Computed values

ordered Cd₀.₂₅Hg₀.₇₅S (space group #160), pressurized to 0.5 GPa by HSE12 => theoretical direct gap E_g,dir 1.017 eV